Simulation summary

DD-r²SCANH gives BeCdZnSe3 (Imm2, no. 44) ([010] axis strained uniaxially by -3.6%) a calculated electronic band gap of 2.55 eV.
rev-vdW-DF2 predicts that HfMo3Se2Te6 (P3m1, no. 156) ([0001] axis strained uniaxially by +2.4%) has a calculated electronic band gap of 0.00 eV.